Simulation summary

Calculations on CaF2-type platinum dialuminide with HISS yield a density of states within about 0.4 eV of the Fermi energy of 0.329 states/eV per atom.

Calculations on Fe substituting for Al in NiCuAl2 (space group Fm-3m) (1 in 16) with DFT (PBEsol) yield a density of states within about 0.4 eV of the Fermi energy of 0.320 states/eV per atom, a degree of spin polarisation around E$_{F}$ of -12.24 %, a total spin moment per cell of 2.984 μ_B and a largest on-site spin moment of 2.576 μ_B.

Calculations on tetragonal Al$_{4}$Co$_{3}$Mn (space group No. 123) with DFT (PBEsol) yield a density of states within about 0.4 eV of the Fermi energy of 0.521 states/eV per atom, a degree of spin polarisation around E$_{F}$ of -16.56 % and a largest on-site spin moment of 1.958 μ_B.

Calculations on substitutional Au on the vanadium site (Au$_{V}$) in CsCl-type RuV (1 in 16) with r²SCAN-L yield a density of states within about 0.4 eV of the Fermi energy of 1.269 states/eV per atom.

Calculations on a Nb substitutional (Nb$_{Al}$) in hcp aluminum (2.08% Nb) with BEEF-vdW (remark: doubtful: the k-mesh, or the interpolation on it, may be too coarse) yield a density of states within about 0.4 eV of the Fermi energy of 0.414 states/eV per atom.

With BEEF-vdW, we obtain for Pb substituting for Bi in RhPdBi4 (space group P4/mmm) (1 in 16) a density of states within about 0.4 eV of the Fermi energy of 0.514 states/eV per atom.

Calculations on a neutral vacant Ir site (Va$_{Ir}$) in orthorhombic WIrO$_{5}$ (space group No. 38) (28-atom cell) with HSEsol yield a density of states within about 0.4 eV of the Fermi energy of 0.177 states/eV per atom.

With r2SCAN meta-GGA, we obtain for substitutional Al on the Zn site (Al$_{Zn}$) in CsCl-type ZnY (1 in 16) a density of states within about 0.4 eV of the Fermi energy of 0.759 states/eV per atom.

With DFT-LDA, we obtain for orthorhombic Tl$_{2}$Al$_{4}$Ga$_{3}$Hf$_{3}$ (space group No. 22) a density of states within about 0.4 eV of the Fermi energy of 0.296 states/eV per atom.

Calculations on a neutral O interstitial in CuAl4 (space group I4/mmm) (25-atom cell) with r²SCAN+rVV10 (remark: doubtful: the k-mesh, or the interpolation on it, may be too coarse) yield a density of states within about 0.4 eV of the Fermi energy of 0.296 states/eV per atom.

With r2SCAN meta-GGA, we obtain for substitutional vanadium on the Mo site (8-fold site) in rhombohedral Mo$_{3}$Ti$_{2}$ (space group No. 166) (1 in 21) a density of states within about 0.4 eV of the Fermi energy of 0.958 states/eV per atom, a degree of spin polarisation around E$_{F}$ of -1.97 % and a largest on-site spin moment of 1.657 μ_B.

Calculations on a neutral Au-on-Sc antisite (Au$_{Sc}$) in tetragonal AuNi$_{2}$Sc (space group No. 123) (32-atom cell) with HSE06 hybrid DFT yield a density of states within about 0.4 eV of the Fermi energy of 0.121 states/eV per atom.

With r²SCAN+D3(BJ), we obtain for substitutional W on the vanadium site (W$_{V}$) (next to 6 S) in trigonal VMoS$_{3}$Se (space group No. 156) (1 in 6) a density of states within about 0.4 eV of the Fermi energy of 0.163 states/eV per atom, a degree of spin polarisation around E$_{F}$ of -36.42 % and a largest on-site spin moment of 1.074 μ_B.

With r2SCAN meta-GGA, we obtain for the neutral Ti self-interstitial (Ti$_{i}$) in trigonal Ti$_{2}$S$_{3}$ (titanium(III) sulfide) (space group No. 163) (40-atom cell) a density of states within about 0.4 eV of the Fermi energy of 0.686 states/eV per atom.

With DFT (PBEsol), we obtain for substitutional In on the Sn site (In$_{Sn}$) in tetragonal SnCoTi$_{4}$ (space group No. 124) (1 in 4) a density of states within about 0.4 eV of the Fermi energy of 1.337 states/eV per atom.

Calculations on hexagonal SnGaMg$_{14}$ (space group No. 187) with r²SCAN+SOC yield a density of states within about 0.4 eV of the Fermi energy of 0.391 states/eV per atom.